Within RPBE ΔSCF on r²SCAN+rVV10 geometries, a surface Al atom (bonded to 5 Al, and to C and Zn of the adsorbate; 0.6 Å above the adsorbate-free surface's top heavy atom) beside the adsorbed product of the step ZnEt* → Zn* + Et* (earlier: ZnEt2 dissociates at its bond to Et) on clean Al(111) surface (coverage = 0.91/nm2) (remark: its lab check passed, but had no case like this; the product may have lower forms) is found to have an Al 2p3/2 BE (vs. E_F, one-point calibration to experiment) of 72.54 eV and an Al 2p3/2 binding energy shift relative to the substrate peak of -0.10 eV.
A surface Al atom (bonded to 3 N and F; 1.8 Å below the adsorbate-free surface's top heavy atom) beside intact adsorbed H2O on partially F-terminated AlN(0001) (three F to every four top Al atoms) (coverage = 1.00/nm2) was studied in HSE06 ΔSCF on r²SCAN+rVV10 geometries (remark: its lab check passed, but had no case like this; the slab has an unscreened polarization field; the slab's own field lowers the top's lines by roughly 0.55 eV against the substrate's; its calibration, in a metal, may not carry over; a bond of the surface opens), where its E_B(Al 2p3/2) (adsorbate-free surface E_vac = 0, calibrated to one experimental line) equals 81.09 eV.